HSE06 (partly with r²SCAN force constants) + T-matrix and Boltzmann transport gives substitutional nickel on the silicon site (Ni_Si) in 4H-silicon carbide (4H polytype, hexagonal (h) Si site, charge -1, 3 unpaired electrons, no free-carrier scattering, 1e20 defects/cm³, averaged over directions) (remark: the same calculation in r2SCAN missed its lab check on dopants that give free carriers; the defect's scattering is probably a little low; leaves out scattering by the defect's spin or reorientation; from a small supercell, whose images affect the defect strongly) a lattice thermal conductivity κ_L at 300 K for a boundary mean free path of 20 nm of 25.8 W m-1 K-1, a lattice thermal conductivity κ_L at 300 K for a boundary mean free path of 100 nm of 55.9 W m-1 K-1 and a lattice thermal conductivity κ_L at 300 K for a boundary mean free path of 1000 nm of 108 W m-1 K-1.
HSE06 (partly with r²SCAN force constants) + T-matrix and Boltzmann transport predicts that substitutional antimony on the zinc site (Sb_Zn) in indium gallium zinc oxide (R3m) (ordered model, charge +3, no free-carrier scattering, 1e20 defects/cm³) (remark: the same calculation in r2SCAN missed its lab check on dopants that give free carriers; the defect's scattering is probably a little low; the real, disordered material conducts heat much less well) has an in-plane (⊥ c) lattice thermal conductivity at 300 K of 20.2 W m-1 K-1 and a lattice thermal conductivity along the c axis at 300 K of 14.8 W m-1 K-1.
r²SCAN + T-matrix and Boltzmann transport gives substitutional titanium on the boron site (Ti_B) in c-boron nitride (charge +1, no free-carrier scattering, 1e20 defects/cm³) (remark: this method missed its lab check on dopants that give free carriers) a lattice thermal conductivity at 300 K with defect scattering from the mass difference only of 397 W m-1 K-1.
PBEsol (partly with r²SCAN force constants) + T-matrix and Boltzmann transport gives Pd on Ge's site in zinc-blende GeSi (F-43m) (ordered model, neutral, 1e20 defects/cm³) (remark: the same calculation in r2SCAN missed its lab check; rough, as its electronic state depends on the k-points; the real, disordered material conducts heat much less well; the force constants are rough) a lattice thermal conductivity κ_L at 300 K for a boundary mean free path of 20 nm of 6.54 W m-1 K-1, a lattice thermal conductivity κ_L at 300 K for a boundary mean free path of 100 nm of 11.7 W m-1 K-1 and a lattice thermal conductivity κ_L at 300 K for a boundary mean free path of 1000 nm of 16.1 W m-1 K-1.
HSE06 (partly with r²SCAN force constants) + T-matrix and Boltzmann transport predicts that substitutional phosphorus on the gallium site (P_Ga) in zinc-blende gallium arsenide (charge +2, no free-carrier scattering, 1e20 defects/cm³) (remark: the same calculation in r2SCAN missed its lab check on dopants that give free carriers) has a lattice thermal conductivity at 300 K with defect scattering from the mass difference only of 41.1 W m-1 K-1.
HSE06 (partly with r²SCAN force constants) + T-matrix and Boltzmann transport predicts that an oxygen interstitial defect (O_i) in zinc-blende boron phosphide (F-43m) (neutral) (remark: the same calculation in r2SCAN missed its lab check; from a small supercell, whose images affect the defect strongly) has a 300 K lattice thermal conductivity at a defect density of 1E17 cm-3 of 534 W m-1 K-1, a 300 K lattice thermal conductivity at a defect density of 1E18 cm-3 of 520 W m-1 K-1, a κ_L at 300 K with 1 × 10¹⁹ defects/cm³ of 436 W m-1 K-1, a phonon thermal conductivity at 300 K and a defect density of 1 × 10²⁰ cm⁻³ of 246 W m-1 K-1 and a κ_L at 300 K with 1 × 10²¹ defects/cm³ of 110 W m-1 K-1.
PBEsol (partly with r²SCAN force constants) + T-matrix and Boltzmann transport gives substitutional gallium on the zinc site (Ga_Zn) in wurtzite zinc oxide (charge +1, no free-carrier scattering, 1e20 defects/cm³, averaged over directions) (remark: the same calculation in r2SCAN missed its lab check on dopants that give free carriers; the defect's scattering is probably a little low) a lattice thermal conductivity κ_L at 300 K for a boundary mean free path of 20 nm of 9.79 W m-1 K-1, a lattice thermal conductivity κ_L at 300 K for a boundary mean free path of 100 nm of 19.2 W m-1 K-1 and a lattice thermal conductivity κ_L at 300 K for a boundary mean free path of 1000 nm of 31.8 W m-1 K-1.
r²SCAN + T-matrix and Boltzmann transport predicts that S on C's site in C (Fd-3m) (charge +1, 1 unpaired electron, no free-carrier scattering, 1e20 defects/cm³) (remark: this method missed its lab check on dopants that give free carriers; leaves out scattering by the defect's spin or reorientation) has a lattice thermal conductivity at 300 K with defect scattering from the mass difference only of 944 W m-1 K-1 and a lattice thermal conductivity at 300 K with defect scattering from force-constant changes only of 703 W m-1 K-1.
HSE06 (partly with r²SCAN force constants) + T-matrix and Boltzmann transport gives Mo on Al's site in wurtzite AlN (P63mc) (charge +1, 2 unpaired electrons, no free-carrier scattering, averaged over directions) (remark: the same calculation in r2SCAN missed its lab check on dopants that give free carriers; the defect's scattering is probably a little low; leaves out scattering by the defect's spin or reorientation) a 300 K lattice thermal conductivity at a defect density of 1E17 cm-3 of 338 W m-1 K-1, a 300 K lattice thermal conductivity at a defect density of 1E18 cm-3 of 325 W m-1 K-1, a κ_L at 300 K with 1 × 10¹⁹ defects/cm³ of 261 W m-1 K-1, a phonon thermal conductivity at 300 K and a defect density of 1 × 10²⁰ cm⁻³ of 133 W m-1 K-1 and a κ_L at 300 K with 1 × 10²¹ defects/cm³ of 40.9 W m-1 K-1.
HSE06 (partly with r²SCAN force constants) + T-matrix and Boltzmann transport gives substitutional gadolinium on the magnesium site (Gd_Mg) in B1 magnesium oxide (charge +1, no free-carrier scattering, 1e20 defects/cm³) (remark: the same calculation in r2SCAN missed its lab check on dopants that give free carriers) a lattice thermal conductivity at 300 K with defect scattering from the mass difference only of 43.1 W m-1 K-1.
r²SCAN + T-matrix and Boltzmann transport gives a vacant O lattice site in baddeleyite-type hafnium oxide (fourfold O site, neutral, 1e20 defects/cm³, averaged over directions) (remark: this method missed its lab check; the host's anharmonic force constants fit less well than usual; a lower structure may have been missed; this charge state may not be the stable one) a lattice thermal conductivity κ_L at 300 K for a boundary mean free path of 20 nm of 5.18 W m-1 K-1, a lattice thermal conductivity κ_L at 300 K for a boundary mean free path of 100 nm of 7.99 W m-1 K-1 and a lattice thermal conductivity κ_L at 300 K for a boundary mean free path of 1000 nm of 11.0 W m-1 K-1.
HSE06 (partly with r²SCAN force constants) + T-matrix and Boltzmann transport gives substitutional manganese on the silicon site (Mn_Si) in beta-silicon nitride (charge -2, 5 unpaired electrons, no free-carrier scattering, 1e20 defects/cm³, averaged over directions) (remark: the same calculation in r2SCAN missed its lab check on dopants that give free carriers; leaves out scattering by the defect's spin or reorientation; may not be converged in the phonon mesh; this method makes the pure crystal's conductivity far too high) a lattice thermal conductivity at 300 K with defect scattering from the mass difference only of 152 W m-1 K-1.
HSE06 (partly with r²SCAN force constants) + T-matrix and Boltzmann transport predicts that substitutional hydrogen on the arsenic site (H_As) in cubic indium arsenide (F-43m) (charge +2, H relaxed off the site, like an interstitial beside a vacancy, no free-carrier scattering, 1e20 defects/cm³) (remark: the same calculation in r2SCAN missed its lab check on dopants that give free carriers; the defect's scattering is probably a little low) has a lattice thermal conductivity at 300 K with defect scattering from force-constant changes only of 9.01 W m-1 K-1.
HSE06 (partly with r²SCAN force constants) + T-matrix and Boltzmann transport predicts that C on Al's site in zinc-blende AlP (F-43m) (charge +1, no free-carrier scattering, 1e20 defects/cm³) (remark: the same calculation in r2SCAN missed its lab check on dopants that give free carriers) has a lattice thermal conductivity at 300 K with defect scattering from the mass difference only of 92.1 W m-1 K-1.
HSE06 (partly with r²SCAN force constants) + T-matrix and Boltzmann transport gives substitutional calcium on the aluminum site (Ca_Al) in corundum (alumina) (charge -1, no free-carrier scattering, averaged over directions) (remark: the same calculation in r2SCAN missed its lab check on dopants that give free carriers; the defect's scattering is probably a little low) a 300 K lattice thermal conductivity at a defect density of 1E17 cm-3 of 37.3 W m-1 K-1, a 300 K lattice thermal conductivity at a defect density of 1E18 cm-3 of 37.2 W m-1 K-1, a κ_L at 300 K with 1 × 10¹⁹ defects/cm³ of 36.2 W m-1 K-1, a phonon thermal conductivity at 300 K and a defect density of 1 × 10²⁰ cm⁻³ of 30.3 W m-1 K-1 and a κ_L at 300 K with 1 × 10²¹ defects/cm³ of 17.5 W m-1 K-1.
HSE06 (partly with r²SCAN force constants) + T-matrix and Boltzmann transport predicts that interstitial Cu in β-Ga2O3 (C2/m) (charge +1, no free-carrier scattering, 1e20 defects/cm³, averaged over directions) (remark: the same calculation in r2SCAN missed its lab check on dopants that give free carriers; the defect's scattering is probably a little low) has a phonon thermal conductivity at 300 K including only the defect's force-constant perturbation and not its mass of 14.4 W m-1 K-1.
PBEsol (partly with r²SCAN force constants) + T-matrix and Boltzmann transport gives substitutional arsenic on the oxygen site (As_O) in wurtzite beryllium oxide (charge -1, no free-carrier scattering, 1e20 defects/cm³, averaged over directions) (remark: the same calculation in r2SCAN missed its lab check on dopants that give free carriers; the defect's scattering is probably a little low; the change in the bonds probably reaches beyond the atoms calculated) a lattice thermal conductivity κ_L at 300 K for a boundary mean free path of 20 nm of 39.9 W m-1 K-1, a lattice thermal conductivity κ_L at 300 K for a boundary mean free path of 100 nm of 76.4 W m-1 K-1 and a lattice thermal conductivity κ_L at 300 K for a boundary mean free path of 1000 nm of 110 W m-1 K-1.
PBEsol (partly with r²SCAN force constants) + T-matrix and Boltzmann transport predicts that substitutional phosphorus on the nitrogen site (P_N) in wurtzite gallium nitride (neutral, 1e20 defects/cm³, averaged over directions) (remark: the same calculation in r2SCAN missed its lab check) has a lattice thermal conductivity κ_L at 300 K for a boundary mean free path of 20 nm of 17.1 W m-1 K-1, a lattice thermal conductivity κ_L at 300 K for a boundary mean free path of 100 nm of 40.5 W m-1 K-1 and a lattice thermal conductivity κ_L at 300 K for a boundary mean free path of 1000 nm of 85.5 W m-1 K-1.
HSE06 (partly with r²SCAN force constants) + T-matrix and Boltzmann transport predicts that substitutional tantalum on the tin site (Ta_Sn) in tetragonal rutile tin dioxide (charge +1, no free-carrier scattering, 1e20 defects/cm³, averaged over directions) (remark: the same calculation in r2SCAN missed its lab check on dopants that give free carriers) has a lattice thermal conductivity at 300 K with defect scattering from the mass difference only of 42.9 W m-1 K-1.
HSE06 (partly with r²SCAN force constants) + T-matrix and Boltzmann transport predicts that substitutional arsenic on the indium site (As_In) in zinc-blende indium phosphide (charge +2, no free-carrier scattering, 1e20 defects/cm³) (remark: the same calculation in r2SCAN missed its lab check on dopants that give free carriers; the defect's scattering is probably a little low) has a lattice thermal conductivity κ_L at 300 K for a boundary mean free path of 20 nm of 3.82 W m-1 K-1, a lattice thermal conductivity κ_L at 300 K for a boundary mean free path of 100 nm of 8.67 W m-1 K-1 and a lattice thermal conductivity κ_L at 300 K for a boundary mean free path of 1000 nm of 19.9 W m-1 K-1.
r²SCAN + T-matrix and Boltzmann transport predicts that substitutional fluorine on the arsenic site (F_As) in cubic boron arsenide (charge -1, 1 unpaired electron, F relaxed off the site, no free-carrier scattering, 1e20 defects/cm³) (remark: this method missed its lab check on dopants that give free carriers; leaves out scattering by the defect's spin or reorientation) has a lattice thermal conductivity at 300 K with defect scattering from the mass difference only of 239 W m-1 K-1 and a lattice thermal conductivity at 300 K with defect scattering from force-constant changes only of 99.6 W m-1 K-1.
HSE06 (partly with r²SCAN force constants) + T-matrix and Boltzmann transport predicts that Ge on Al's site in AlSb (F-43m) (charge +1, no free-carrier scattering, 1e20 defects/cm³) (remark: the same calculation in r2SCAN missed its lab check on dopants that give free carriers; the defect's scattering is probably a little low) has a lattice thermal conductivity κ_L at 300 K for a boundary mean free path of 20 nm of 5.70 W m-1 K-1, a lattice thermal conductivity κ_L at 300 K for a boundary mean free path of 100 nm of 14.7 W m-1 K-1 and a lattice thermal conductivity κ_L at 300 K for a boundary mean free path of 1000 nm of 30.8 W m-1 K-1.
PBEsol (partly with r²SCAN force constants) + T-matrix and Boltzmann transport gives substitutional copper on the gallium site (Cu_Ga) in cubic gallium phosphide (charge -2, no free-carrier scattering, 1e20 defects/cm³) (remark: the same calculation in r2SCAN missed its lab check on dopants that give free carriers; the defect's scattering is probably a little low; the change in the bonds probably reaches beyond the atoms calculated) a lattice thermal conductivity at 300 K with defect scattering from force-constant changes only of 74.4 W m-1 K-1.
r²SCAN + T-matrix and Boltzmann transport gives Au on Ge's site in diamond-cubic Ge (Fd-3m) (charge -1, no free-carrier scattering) (remark: this method missed its lab check on dopants that give free carriers; rough, as it's largely extrapolated to long waves; rough, as its electronic state depends on the k-points; sensitive to a small gap between the defect's levels) a κ_L at 300 K with 1 × 10²¹ defects/cm³ of 6.28 W m-1 K-1.